Simulation summary

| Crystal | Space group | Case | Theory | Volume [Å³ per atom] |
|---|---|---|---|---|
| AsTe | Fm$\bar{3}$m | under uniaxial strain of +0.5% in the [001] direction | DFT-LDA | 25.5 |
| Au$_{2}$Pt$_{3}$Ti | Cmmm | - | PET-OMAD-S (machine-learned potential) | 15.5 |